1. (10-10)-oriented Ba2LaAg6 surface (P6/mmm), 7.2 Å thick film: HSE (remark: doubtful) electronic DOS in a window of about ±0.2 eV centered on the Fermi energy 0.572 states/eV per atom
2. (11-20)-oriented PdNi7 surface (R-3m), 5.0 Å thick film: r²SCAN electronic DOS in a window of about ±0.2 eV centered on the Fermi energy 0.949 states/eV per atom, near-EF spin polarization -66.86 %, maximum atom-resolved spin moment 1.024 Bohr magnetons
3. YPdGe2 (P21/m), (110) surface, 8.6 Å film: HSE electronic DOS in a window of about ±0.2 eV centered on the Fermi energy 0.326 states/eV per atom
4. Ti4CO (I41md), (110) surface, 4.9 Å film: r2SCAN+D3(BJ) electronic DOS in a window of about ±0.2 eV centered on the Fermi energy 1.127 states/eV per atom